Computed values

Calculations on MnNiIrAl (space group F-43m, no. 216) with r2SCAN + spin-orbit coupling yield a spin magnetisation of 1.10 T. Calculations on K$_3$AgZr$_2$Se$_6$ (space group C2/m, no. 12) with r2SCAN+rVV10 yield an effective mass of electrons of 1.20 m_e. Calculations on Mg3CuGa3 (space group C2/m) with r2SCAN yield a reflectivity at 450 nm of 69 %, a reflectivity at 550 nm of 57 %, a reflectivity at 633 nm of 59 % and a reflectivity at 650 nm of 61 %. Calculations on CePt$_3$Si (space group P4mm, no. 99) with r2SCAN yield a mean atoms-in-molecules (AIM) charge on Ce of 1.72 e, a mean atoms-in-molecules (AIM) charge on Pt of -1.09 e and a mean atoms-in-molecules (AIM) charge on Si of 1.56 e.